We ran DFT-LDA on Mo4Co3Ir in Pmm2, #25 (at 6 GPa) and found that its density of states within about 0.2 eV of the Fermi level is 0.919 states/eV per atom. When Ag2CdSiS2Se2 in C2, #5 is calculated with HSE06 hybrid DFT, the volume is 24 Å³/atom. We ran SevenNet-0 (machine-learned potential) on PtAgIr6 in P4/mmm, #123 and found that its elastic constant C44 is 97.11 GPa, its Poisson's ratio (Hill average) is 0.396, its longitudinal speed of sound in a polycrystal is 4.487 km/s, its transverse speed of sound in a polycrystal is 1.862 km/s and its elastic Debye temperature is 254.4 K. We ran PET-MAD-S 1.6 (machine-learned potential) on MAX-phase Hf2AlC and found that its bulk modulus is 133 GPa.